Calculated properties

[PBE] ZrSiC2 (space group P3m1): bulk modulus B = 160 GPa
[r²SCAN] NbGeSiO6 (space group P2): average Nb-site bond length (4 nearest neighbors) = 1.898 Å
[PBE] YReSi (space group P4/nmm): V/N = 19.1 Å^3/atom
[r²SCAN] ScNi6AsP3 (space group P-6m2): theoretical energy band gap = 0.00 eV